{"formula": "Si0.5Ge0.5(100)-(2×1), with one Cl on each dimer atom", "case": "recoil ejection of GeCl from the surface, kick along the outward normal to the group GeCl as a whole, which has 1 Ge-Ge and 2 Ge-Si bonds to the surface and whose Ge lies 2.07 Å below the highest atom, 1.22 nm² cell at 0 K, one trajectory after a recoil of 7.664 eV", "xc": "r2SCAN molecular dynamics", "z(15.04 fs) − z(0) for GeCl [Å]": 0.540, "z(30.61 fs) − z(0) for GeCl [Å]": 1.05, "z(48.22 fs) − z(0) for GeCl [Å]": 1.52, "z(72.8 fs) − z(0) for GeCl [Å]": 2.08, "z(96.65 fs) − z(0) for GeCl [Å]": 2.55, "z(124.47 fs) − z(0) for GeCl [Å]": 3.05}